Q: What does PBEsol on HSE06 geometries give for F on O's site next to Hf on Al's site in α-Al2O3 (R-3c) (charge -1, spin 1/2, about C1 symmetry, nucleus: Al with 5 O at 1.89 to 2.05 Å, 3.05 Å from the atom with the most spin) (remark: the isotropic part lacks core polarization)?
A: The ²⁷Al isotropic hyperfine coupling constant is -62.9 MHz and the ²⁷Al anisotropic hyperfine constant b (A∥ = a + 2b) is -1.68 MHz.

Task: estimate the r2SCAN on HSE06 geometries result for the Sc(Al)–Y(Al) pair in AlN (charge -1, spin 1/2, about C1 symmetry, nucleus: Al with 4 N at 1.87 to 1.90 Å, 5.31 Å from the atom with the most spin) (remark: the isotropic part lacks core polarization).
Answer: ²⁷Al isotropic hyperfine coupling constant 26.9 MHz and ²⁷Al anisotropic hyperfine constant b (A∥ = a + 2b) 1.15 MHz